{"compound": "Sn4S4Te3Se", "system": "sheet, +2% biaxial strain in its plane", "method": "DFT (PBEsol)", "mean nearest-neighbour (NN) spacing [Å]": 2.709, "thickness d from the bottommost to the topmost atom [Å]": 3.238, "shortest Se nearest-neighbour distance [Å]": 2.706, "longest Se–X distance (X = first-shell neighbor) [Å]": 2.706}
{"compound": "ordered Al0.75In0.25P", "space_group": "P-43m, #215", "system": "-0.5% [001] uniaxial strain", "method": "PET-OMAD-S (machine-learned potential)", "lowest optical-branch frequency at the BZ center (negative for an imaginary mode) [cm^-1]": 82.40}